First-principles data

the reaction BH2I* → BH2* + I* on Mo(321)
functional: RPBE//rev-vdW-DF2
remark: no saddle was found on the path
activation energy along the proposed path, from the adsorbed reactant: 0.00 eV
E$_{max}$ of the proposed path vs. gas-phase reactant: -2.36 eV